## tungsten (space group Pm-3n, no. 223), Br trapped at a vacancy, the lowest of the inequivalent W sites, equilibrium vacancy concentration, 1 bar each of HBr and H2, compound formation suppressed
r2SCAN+rVV10 on rescaled r2SCAN geometries results
remark: not checked against measurements
base-10 logarithm of the solid solubility of bromine at 100 °C in atoms per matrix atom: -79.0
base-10 logarithm of the solid solubility of bromine at 400 °C in atoms per matrix atom: -45.9
base-10 logarithm of the solid solubility of bromine at 800 °C in atoms per matrix atom: -30.4

## rhodium aluminide (space group Pm-3m, no. 221), Br at an interstitial site (Br(i)), p(HBr) = p(H2) = 1 bar, assuming no compound formation
PBEsol on rescaled r2SCAN geometries results
remark: not checked against measurements; the small cell strains the interstitial, raising its energy
base-10 logarithm of the solid solubility of bromine at 100 °C in atoms per matrix atom: -130.4
base-10 logarithm of the solid solubility of bromine at 400 °C in atoms per matrix atom: -74.4
base-10 logarithm of the solid solubility of bromine at 800 °C in atoms per matrix atom: -48.4

## platinum dialuminide (space group Fm-3m, no. 225), Br at an interstitial site (Br(i)), Br pushes one Pt aside and takes its lattice position, HBr/H2 atmosphere at 1 bar of each gas, barring compound formation
r2SCAN meta-GGA results
remark: not checked against measurements; the lowest interstitial has a host atom off its site, which may take a high barrier to reach; in the undisturbed crystal it would dissolve less, bind to vacancies much more strongly and perhaps move faster
base-10 logarithm of the solid solubility of bromine at 100 °C in atoms per matrix atom: -26.7
base-10 logarithm of the solid solubility of bromine at 400 °C in atoms per matrix atom: -16.6
base-10 logarithm of the solid solubility of bromine at 800 °C in atoms per matrix atom: -11.9

## zirconium nitride (space group Fm-3m, no. 225), Br at an interstitial site (Br(i)), Br pushes one N aside and takes its lattice position, HBr/H2 atmosphere at 1 bar of each gas, barring compound formation
r2SCAN meta-GGA results
remark: not checked against measurements; the small cell strains the interstitial, raising its energy
base-10 logarithm of the solid solubility of bromine at 100 °C in atoms per matrix atom: -132.7
base-10 logarithm of the solid solubility of bromine at 400 °C in atoms per matrix atom: -75.8
base-10 logarithm of the solid solubility of bromine at 800 °C in atoms per matrix atom: -49.3

## palladium (space group Fm-3m, no. 225), Br at an interstitial site (Br(i)), p(HBr) = p(H2) = 1 bar, assuming no compound formation
PBEsol on rescaled r2SCAN geometries results
remark: not checked against measurements; run without spin, though r2SCAN would give the crystal moments; the small cell strains the interstitial, raising its energy
base-10 logarithm of the solid solubility of bromine at 100 °C in atoms per matrix atom: -69.7
base-10 logarithm of the solid solubility of bromine at 400 °C in atoms per matrix atom: -41.1
base-10 logarithm of the solid solubility of bromine at 800 °C in atoms per matrix atom: -27.8